orthorhombic Ca₂NiPdZn (Imm2, No. 44) / r2SCAN meta-GGA / bulk modulus B_0 67 GPa
cubic cesium germanium bromide / r2SCAN+rVV10 / bulk modulus B_0 28 GPa
monoclinic ZrCu₃Si₂ (C2/m, No. 12) / r2SCAN meta-GGA / bulk modulus B_0 151 GPa
rhombohedral NiFe(PO₄)₂ (R3, No. 146) / r2SCAN+U / bulk modulus B_0 104 GPa
tetragonal ThAgAsO (P4/nmm, No. 129) / r2SCAN meta-GGA / bulk modulus B_0 117 GPa
tetragonal Mg₄Pd₃Ga (P4/mmm, No. 123) / r2SCAN meta-GGA / bulk modulus B_0 87 GPa
tetragonal Ti₂PdPtZn₄ (P4̄m2, No. 115) / r2SCAN meta-GGA / bulk modulus B_0 151 GPa
monoclinic Zr₆NbRh₂ (C2/m, No. 12) / r2SCAN meta-GGA / bulk modulus B_0 119 GPa